First-principles data

| compound | symmetry | functional | result |
|---|---|---|---|
| LiBaAuSe2 | Cmme | r²SCAN+rVV10 | calculated E_gap 1.24 eV |
| KBa2USe5 | Immm | r²SCAN+rVV10 | electron density-of-states effective mass 8.3 m_0; effective conduction band density of states (300 K) 6e+20 per cm³; energy of the next same-spin conduction band above the lowest conduction band 0.00 eV; effective mass of a hole (m*h) 1.1 m_0; DOS effective mass m*_DOS (holes) 2.6 m_0; effective DOS Nv (T = 300 K) 1.1e+20 per cm³ |
| CeAuSn | P6_3/mmc | r²SCAN | mean Bader basin volume V_Bader of Ce 22.5 Å³; mean Bader basin volume V_Bader of Au 27.9 Å³; mean Bader basin volume V_Bader of Sn 27.6 Å³ |
| CaBe2Ge2-type GdIr2Si2 | - | r²SCAN | absolute value of the spin moment μS at the Gd site (SOC included) 7.05 μ_B |
| Sr2U(SeH)Se4 | Cmc2_1 | r²SCAN+rVV10 | enthalpy of formation -1.56 eV per atom |
| Li2C5O5·2H2O | C2/c | r²SCAN+rVV10 | enthalpy of formation -1.10 eV per atom |
| BaSr2Pt2 | P4/mbm | r²SCAN | shortest Pt–Pt bond length 2.77 angstrom; nearest-neighbour bond length d(Ba–Pt) 3.24 angstrom; nearest-neighbour bond length d(Sr–Pt) 3.24 angstrom |
| NbRu3P2 | Pmc21 | r²SCAN | compression modulus 261 GPa |
| C4H10N2O10Zn | C2/c | r²SCAN+rVV10 | enthalpy of formation -0.61 eV per atom |
| ZnScInTe3 | P2_1/m | r²SCAN+rVV10 shifted to the HSE06 gap | calculated blueshift of the absorption onset from the bandgap 0.64 eV; direct absorption edge (α = 10 μm⁻¹) 2.08 eV; α_dir(589 nm) 12 per μm; ideal solar cell efficiency η (thickness L = 0.5 μm, direct absorption) 15.1 % |
| Sc11Ni4Ga9 | Cmmm | r²SCAN | plasma energy 2.87 eV; RMS Fermi velocity 3.34 ×10⁵ m/s; λ × ρ0 22.2 ×10⁻¹⁶ Ω m²; lowest free-carrier plasma energy 1.72 eV; largest principal plasma frequency 4.22 eV; ρλ product along the best axis 11.4 ×10⁻¹⁶ Ω m² |
| SrLaReN4 | P2_1/m | r²SCAN with spin–orbit coupling | energy separation of the spin-split valence bands 0.00 meV; VB spin-splitting coefficient α 0.00 eV Å; spin splitting ΔCB 0.00 meV; linear spin-splitting coefficient of the conduction band 0.00 eV Å |
| DyAgPb | P6_3mc | r²SCAN | DOS at EF 0.13 per eV per atom |
| La2Pd4Al5 | Fmmm | r²SCAN | bulk resistivity times mean free path along the axis where the product is largest 32.6 ×10⁻¹⁶ Ω m² |
| Sc5CSe4 | I4/mmm | r²SCAN | imaginary dielectric function ε2 (interband only) at 3 eV 5.0; imaginary dielectric function ε2 (interband only) at 5 eV 7.8 |
| LaCuMnSe3 | P2_1/m | r²SCAN | EFG tensor eigenvalue Vzz for La 6.25 ×10²¹ V/m²; EFG asymmetry parameter η at the La site 0.93; magnitude of CQ(La) 31.1 MHz; frequency of the uppermost La NQR line 6.05 MHz; EFG tensor eigenvalue Vzz for Cu 1.00 ×10²¹ V/m²; EFG asymmetry parameter η at the Cu site 0.20 |